First-principles data

Compound, Space group, System, Method, Result
osmium sesquisilicide (Os2Si3), No. 60, "osmium monovacancy (VOs), site 4c at 0 0.04 0.25", HSE06 hybrid DFT, (0/2+) level relative to the valence band maximum 0.89 eV; (0/2+) level's depth below the conduction band minimum 0.54 eV; (2-/0) level relative to the valence band maximum 0.98 eV; (2-/0) level's depth below the conduction band minimum 0.44 eV
FeCoNi4, No. 11, -, r2SCAN + spin-orbit coupling, Fe orbital moment for magnetization along [1 0 −4] 0.052 μB; Co orbital moment for magnetization along [1 0 −4] 0.082 μB; orbital moment μL of Fe for spins parallel to [1 0 0.12] 0.053 μB; orbital moment μL of Co for spins parallel to [1 0 0.12] 0.076 μB
Ba3Ir(CN)3, P63/m, -, r2SCAN meta-GGA, zz component of the Ir electric-field-gradient tensor in its principal axis system 34.4 ×10²¹ V/m²; Ir quadrupolar asymmetry parameter ηQ 0.00
LaYIr2Ge4, No. 71, -, r2SCAN meta-GGA, zz component of the Ir electric-field-gradient tensor in its principal axis system -16.3 ×10²¹ V/m²; Ir quadrupolar asymmetry parameter ηQ 0.72; magnitude of the Ir quadrupole coupling constant 323 MHz; highest pure quadrupole resonance frequency of iridium 175 MHz